## a free-standing (111) film of 5 cation layers cut from polar orthorhombic (Pca21) Hf0.5Zr0.5O2, polar axis c, Hf and Zr in alternate planes, with 4 × (O replaced by NH) on each face per 45 Å² cell
r2SCAN+rVV10 results
remark: not checked against measurements; sensitive to the arrangement of H; the k-mesh can miss a band edge
bulk-referenced electron affinity (positive polarization face): 0.22 eV
depth of the bulk conduction band minimum below the vacuum level of the negative polar face: 1.94 eV